Computed values

Compound & Space group & Functional & ΔEf [eV per atom] \\
\hline
GeSi3O8 & P-4, no. 81 & DFT-r2SCAN & -2.69 \\
AlLu3O6 & Cmc21, no. 36 & DFT-HSE06 & -3.53 \\
behierite (TaBO4) & - & r2SCANh & -2.95 \\
PtNa2H4 & I4/mmm, no. 139 & DFT-HSE06 & -0.44 \\
Fe3NiO5F & P21, no. 4 & r2SCAN+U & -1.73 \\
Mn6Ni3CdF20 & P2, no. 3 & r2SCAN+U & -2.68 \\
Mn2NiSi6 & Cmmm & DFT-r2SCAN & -0.21 \\
Al2CaP2 & P63/mmc, no. 194 & DFT-r2SCAN & -0.89 \\
LiBe2BO3Cl2 & R3, no. 146 & r2SCAN+rVV10 & -2.48 \\
CsUTaS6 & Cmme & DFT-r2SCAN & -1.14 \\
LiSO3F & P63 & DFT-r2SCAN & -1.89 \\
BiPd6Pm & P4/mmm, no. 123 & DFT-r2SCAN & -0.53 \\
Zn2NCl & Pna21, no. 33 & rev-vdW-DF2 & -0.59 \\
Zn2HgF6 & Pnnm, no. 58 & DFT-r2SCAN & -2.22 \\
VMn2O5 & C2/c, no. 15 & PBE+U & -2.20 \\
Co3NiCu2S8 & R3m, no. 160 & DFT-r2SCAN & -0.43 \\